DFT results

PBEsol on r2SCAN+rVV10 geometries predicts that a wurtzite Al0.67Sc0.33N(0001) capacitor with Ru(0001) electrodes under short-circuit boundary conditions (8 cation planes thick, ordered alloy with zigzag chains of the rarer cation, hcp Ru strained to fit the film, abrupt single-domain model, polarized from bottom to top, with one N moved from the film's outermost layer into the electrode at the bottom interface, one per 83 Å², neutral cell) (remark: not checked against measurements) has an energy to transfer that N atom into the electrode of 2.77 eV. RPBE on r2SCAN+rVV10 geometries gives a shorted capacitor of wurtzite AlN (0001) between RuAl(110) electrodes (8 cation planes thick, CsCl-type RuAl strained to fit the film, abrupt single-domain model, polarized from bottom to top, with one N moved from the film's outermost layer into the electrode at the bottom interface, one per 83 Å², neutral cell) (remark: not checked against measurements; the electrode is strained by up to 6.2%) an energy to transfer that N atom into the electrode of 2.23 eV.